{"formula": "Si", "case": "defect pair of a substitutional Sb impurity and the Si self-interstitial (Sb(Si)–Si(i)), charge 0, spin 1/2, about Cs symmetry, nucleus: Si with 4 Si at 2.33 to 2.36 Å, 5.25 Å from the atom with the most spin, mean of 2 alike", "xc": "PBEsol on HSE06 geometries", "Voronoi spin population of the atom [electrons]": 0.013}
{"formula": "4H-SiC", "sg": "P6_3mc", "case": "defect pair of Si-site P and the C self-interstitial (P(Si)–C(i)), 4H polytype, charge +1, spin 1, on the hexagonal site of Si, about Cs symmetry, nucleus: P with 4 C at 1.70 to 1.82 Å, part of the defect, 2.61 Å from the atom with the most spin", "xc": "DFT-HSE06", "Voronoi spin population of the atom [electrons]": 0.087, "atomic s spin population ρ_s (PAW sphere) [electrons]": 0.014, "p contribution to the site's PAW-sphere spin magnetisation [electrons]": 0.023, "N_d↑ − N_d↓ in the atom's PAW sphere [electrons]": 0.037}
{"formula": "monoclinic HfO2", "sg": "P2_1/c", "case": "Hf-site Cr (CrHf), charge -1, spin 3/2, about C1 symmetry, nucleus: Hf with 7 O at 2.04 to 2.27 Å, 3.29 Å from the atom with the most spin", "xc": "PBEsol on HSE06 geometries", "Voronoi spin population of the atom [electrons]": 0.007}